{"compound": "reaction Mo((CH3)3CN)2(N(CH3)2)2* → Mo((CH3)3CN)(N(CH3)2)2* + (CH3)3CN* on Mo(110) precovered with 3.4 C2H5 per nm²", "system": "in-plane cell area 1.75 nm²", "method": "harmonic transition-state theory on RPBE//rev-vdW-DF2", "remark": "may be too fast, as any rise to the separated fragments isn't counted", "log10(sr) at 300 °C, with sr the reactive sticking coefficient without blocking by the layer": -43.6}
{"compound": "the reaction SiH3OC(CH3)(CHC(CH3)(O))* → acac* + SiH3* on Rh(111)", "system": "acac: acetylacetonate", "method": "harmonic transition-state theory on rev-vdW-DF2", "remark": "this method missed its lab check on barriers; the barrier may be far too high, as the path may not begin at the reactant's lowest pose; it probably has a faster way to split; no saddle was found on the path; a reactant or product has no intact minimum; further bonds break past the saddle", "log10 of the reaction probability per gas-surface collision at 300 °C": 0.0}